{"compound": "MnP-type WP (110) surface", "space_group": "Pnma, #62", "system": "film 5.6 angstroms in thickness", "method": "DFT-PBEsol", "E_vac − EF [eV]": 4.63}